{"compound": "Zn6SeSTe4", "space_group": "C222", "method": "PBEsol", "remark": "doubtful: it includes the strain energy of another functional's geometry", "mixing enthalpy with respect to I-4m2 Zn3STe2 and I-4m2 Zn3SeTe2 [meV/atom]": -0.558}